## triclinic TlHfPS$_5$ (space group P$\bar{1}$)
r2SCAN+rVV10 results
mean Bader basin volume (Tl): 32.2 Å³
mean Bader basin volume (Hf): 12.4 Å³
mean Bader basin volume (P): 9.9 Å³
mean Bader basin volume (S): 29.0 Å³

## rhombohedral YScZn$_{17}$ (space group R3m)
DFT-r2SCAN results
resistivity times mean free path along worst axis: 20.3 ×10⁻¹⁶ Ω m²